Simulation summary

We ran rVV10 on HRhO2 (space group Pmn2_1, No. 31) and found that its cell volume per atom is 10 Å³/atom. We ran PBEsol on CsK2Cl3 (space group P-3m1, No. 164) and found that its cell volume per atom is 34 Å³/atom.